When NiAs-type MnAs is calculated with vdW-DF2, the formation energy is -0.14 eV per atom. In experiments on MnAs (P63/mmc), the formation enthalpy is -13.7 kcal/mol (298 K).